First-principles data

According to r2SCAN on HSE06 geometries, a Zr_Al center in α-aluminum oxide in No. 167 (charge 0, spin 1/2, about C1 symmetry, nucleus: O with 3 Al at 1.80 to 1.95 Å and 1 Zr at 2.07 Å, 2.07 Å from the atom with the most spin) has a ¹⁷O NQCC of 2.29 MHz and a Voronoi atomic spin population ρ of 0.069 electrons.

According to HSE06, an Ag_Si center in α-quartz silicon dioxide (charge -2, spin 1/2, about C2 symmetry, nucleus: O with 1 Si at 1.56 Å and 1 Ag at 1.99 Å, 1.99 Å from the atom with the most spin, mean of 2 alike) (remark: the sign means little, as η is near 1) has a ¹⁷O NQCC of -3.52 MHz and an asymmetry parameter of the electric-field-gradient (EFG) tensor of 0.90.